beta-Si3N4 (P63/m), Mg on Si's site next to a vacancy of N, on the N site with 3 Si neighbours at a mean 1.73 Å, net spin 0 μB at charge +1 and 1 μB at charge 0 / DD-r2SCAN (remark: one charge is never the lowest (negative U); from an extrapolated curve; such barriers missed their lab check, and real ones can be far lower) / classical electron-capture energy barrier from the crossing of the configuration-coordinate curves, initial charge +1: 0.87 eV / hole capture barrier E_b (classical, CCD, initial charge state q = 0): 0.03 eV
alpha-quartz SiO2 (#154), N interstitial, N↑ − N↓ equivalent to 0 μB at q = -1 and 1 μB at q = -2, higher-lying local minimum at q = -1 / HISS (remark: a lower electronic state was found; one charge is never the lowest (negative U); one vibration describes it poorly; such barriers missed their lab check, and real ones can be far lower) / classical electron-capture energy barrier from the crossing of the configuration-coordinate curves, initial charge -1: 0.59 eV
m-ZrO2, substitutional Re on the Zr site, N↑ − N↓ equivalent to 1 μB at q = +2 and 2 μB at q = +1 / r2SCAN (remark: such barriers missed their lab check, and real ones can be far lower) / classical electron-capture energy barrier from the crossing of the configuration-coordinate curves, initial charge +2: 0.90 eV / E_b (Marcus), electron capture, q = +2: 0.95 eV
diamond cubic Si (#227), substitutional Rh, N↑ − N↓ equivalent to 1 μB at q = 0 and 0 μB at q = -1 / HSE06 (remark: from an extrapolated curve; such barriers missed their lab check, and real ones can be far lower) / classical electron-capture energy barrier from the crossing of the configuration-coordinate curves, initial charge 0: 0.01 eV
monoclinic HfO2, complex of substitutional C on the O site and the H interstitial, 3-fold Hf-coordinated O site, mean distance 2.08 Å, total magnetic moment 1 μB for q = +2 and 0 μB for q = +1 / HSE06 (remark: it has rearranged away from the named sites; one charge is never the lowest (negative U); such barriers missed their lab check, and real ones can be far lower) / classical electron-capture energy barrier from the crossing of the configuration-coordinate curves, initial charge +2: 1.27 eV / E_b (Marcus), electron capture, q = +2: 0.99 eV
wurtzite GaN (#186), Ir interstitial, N↑ − N↓ equivalent to 0 μB at q = +3 and 1 μB at q = +2, higher-lying local minimum at q = +2 / HISS (remark: one charge is never the lowest (negative U); the carrier changes its orbital on the way; from an extrapolated curve; such barriers missed their lab check, and real ones can be far lower) / classical electron-capture energy barrier from the crossing of the configuration-coordinate curves, initial charge +3: 0.22 eV
InGaZnO4 (P2/m), Re on Ga's site, with its cations ordered, net spin 1 μB at charge +3 and 2 μB at charge +2 / HISS (remark: from an extrapolated curve; such barriers missed their lab check, and real ones can be far lower) / hole capture barrier E_b (classical, CCD, initial charge state q = +2): 0.03 eV
diamond-cubic Ge (Fd-3m), Rh on Ge's site, net spin 0 μB at charge +1 and 1 μB at charge 0 / HSE06 (remark: the carrier changes its orbital on the way; from an extrapolated curve; such barriers missed their lab check, and real ones can be far lower) / classical electron-capture energy barrier from the crossing of the configuration-coordinate curves, initial charge +1: 0.33 eV / hole capture barrier E_b (classical, CCD, initial charge state q = 0): 0.04 eV
HfSiO4 (#141), vacant Si site, N↑ − N↓ equivalent to 3 μB at q = +1 and 2 μB at q = 0 / HISS (remark: the same atoms are lower as another defect; the spin is unsure; from an extrapolated curve; such barriers missed their lab check, and real ones can be far lower) / hole capture barrier E_b (classical, CCD, initial charge state q = 0): 0.06 eV
4H-SiC (P63mc), F on C's site, on the quasi-cubic site of C, net spin 0 μB at charge +3 and 1 μB at charge +2, in a metastable form at charge +3 / HSE06 (remark: one charge is never the lowest (negative U); such barriers missed their lab check, and real ones can be far lower) / hole capture barrier E_b (classical, CCD, initial charge state q = +2): 0.15 eV / Marcus barrier height for hole trapping at the defect with charge +2: 0.23 eV
w-AlN, N antisite on the Al site, N↑ − N↓ equivalent to 1 μB at q = +1 and 0 μB at q = 0 / HISS (remark: from an extrapolated curve; such barriers missed their lab check, and real ones can be far lower) / hole capture barrier E_b (classical, CCD, initial charge state q = 0): 0.19 eV
beta-Ga2O3 (#12), substitutional Ag on the Ga site, 6-fold O-coordinated Ga site, mean distance 2.00 Å, total magnetic moment 1 μB for q = +1 and 2 μB for q = 0 / HSE06 (remark: the host also self-traps holes; from an extrapolated curve; such barriers missed their lab check, and real ones can be far lower) / hole capture barrier E_b (classical, CCD, initial charge state q = 0): 0.01 eV
cubic Y2O3, vacant O site, N↑ − N↓ equivalent to 0 μB at q = +2 and 1 μB at q = +1 / HSE06 (remark: the host also self-traps holes; such barriers missed their lab check, and real ones can be far lower) / hole capture barrier E_b (classical, CCD, initial charge state q = +1): 1.19 eV / Marcus barrier height for hole trapping at the defect with charge +1: 0.99 eV
ordered Hf0.5Zr0.5O2 (#7), vacant Zr site, N↑ − N↓ equivalent to 0 μB at q = -2 and 1 μB at q = -3, higher-lying local minimum at q = -3 / HISS (remark: a lower electronic state was found; one charge is never the lowest (negative U); one vibration describes it poorly; the host also self-traps holes; such barriers missed their lab check, and real ones can be far lower) / hole capture barrier E_b (classical, CCD, initial charge state q = -3): 0.52 eV
zinc-blende InP (#216), substitutional Ir on the In site, N↑ − N↓ equivalent to 0 μB at q = +2 and 1 μB at q = +1 / r2SCAN (remark: from an extrapolated curve; such barriers missed their lab check, and real ones can be far lower) / classical electron-capture energy barrier from the crossing of the configuration-coordinate curves, initial charge +2: 0.74 eV
zinc-blende GaAs (F-43m), P on Ga's site, net spin 1 μB at charge +1 and 0 μB at charge 0, in a metastable form at charge 0 / DD-r2SCAN (remark: the same atoms are lower as another defect; such barriers missed their lab check, and real ones can be far lower) / classical electron-capture energy barrier from the crossing of the configuration-coordinate curves, initial charge +1: 0.13 eV / E_b (Marcus), electron capture, q = +1: 0.11 eV / hole capture barrier E_b (classical, CCD, initial charge state q = 0): 1.59 eV / Marcus barrier height for hole trapping at the defect with charge 0: 1.30 eV